Simulation summary

trigonal NiRu₂Ba₃O₉ in P3̄m1, Ir substitutional on Ru, sublattice concentration 1/4 by optB88-vdW (remark: not the ground state; doubtful) → density of states within about 0.4 eV of the Fermi energy 0.501 states/eV per atom, spin polarization P close to the Fermi level -1.44 %, total spin moment per cell 9.888 Bohr magnetons, largest local magnetic moment (spin contribution) 1.605 Bohr magnetons